Calculations on the terbium iridium boride TbIr₂B₂ (No. 70) with DFT-r2SCAN yield a heat of formation of -0.85 eV per atom.
Calculations on Be on B's site in NaBS2 (R-3c) (in the growth that favours it most) with r2SCAN with HSE06 band edges yield a ΔEf(q = +1) with the Fermi energy at the VBM of 0.63 eV, a ΔEf(q = 0) with the Fermi energy at the VBM of 1.16 eV and a ΔEf(q = -1) with the Fermi energy at the VBM of 2.06 eV.